First-principles data

r2SCAN+rVV10 run on a single W adatom at a B step (with a triangular microfacet) of Ru(0001) (remark: this method missed its lab check on barriers; the adatom is metastable, as it's lower once it enters or rearranges the surface; the slab's magnetism may be an artefact) finished: Ehrlich–Schwoebel barrier for exchange (step-descent saddle energy minus terrace saddle energy) = 0.073 eV